Simulation summary

Q: What does rev-vdW-DF2 give for the elementary step ZrF4(ads) + SiH3(ads) → ZrF3(ads) + SiH3F(ads) on Si-terminated ZrSi2(021) (c < a < b axis setting) (remark: the saddle is only one stage's, and another may be higher; DFT didn't follow the whole path)?
A: The zirconium-fluorine distance in the activated complex (bond being broken) is 2.12 angstrom, the F-Si bond length in the transition state (forming bond) is 1.97 angstrom, the ν‡ (magnitude of the imaginary frequency, fixed slab) is 141 cm⁻¹, the net atomic Bader charges summed over the adsorbate in the transition state is -0.19 e and the ΔE_ZPE‡ for the forward reaction is -0.03 eV.

Task: estimate the rev-vdW-DF2 result for the reaction ZrF4* → ZrF3* + F* on Al-terminated D023-ZrAl3(110).
Answer: zirconium-fluorine distance in the activated complex (bond being broken) 3.35 angstrom, ν‡ (magnitude of the imaginary frequency, fixed slab) 137 cm⁻¹, net atomic Bader charges summed over the adsorbate in the transition state -1.56 e and ΔE_ZPE‡ for the forward reaction -0.03 eV